DFT results

At the rev-vdW-DF2 level, the reaction Al(acac)Cl* → AlCl* + acac* on Al/Ru-terminated RuAl(110) (acac: acetylacetonate) (remark: DFT didn't follow the whole path) shows a transition-state Al–O bond length for the bond being broken of 2.32 angstrom, a magnitude of the TS imaginary frequency with the slab atoms held fixed of 157 cm⁻¹, a transition-state net Bader charge of the adsorbate of -0.61 e and a zero-point energy correction to the forward activation energy of 0.00 eV.